We ran HSE06 on Sc4NiCu2Ga(11-20) (R-3m) (4.5 Å film) and found that its electronic density of states near the Fermi level (within about 0.2 eV) is 0.688 states/eV per atom.

We ran LDA on Sn5PbO8 (P-1) and found that its volume per atom is 16.2 Å³ per atom.

We ran r2SCAN+SOC on Zr2N2Te(11-20) (P63/mmc) (3.7 Å film) and found that its ionization potential (IP) is 5.59 eV.

When YScCSe (P-3m1) is calculated with r²SCAN, the lattice parameter a is 3.644 Å and the lattice constant c is 12.78 Å.